compound  symmetry  case  theory  volume [Å³/atom]
monoclinic ordered Si0.5Ge2.5N4  #6  under biaxial strain of +1% in the (001) plane  DFT-LDA  12.1
B2 ErZn  #221  -  PET-OMat-S (machine-learned potential)  22.1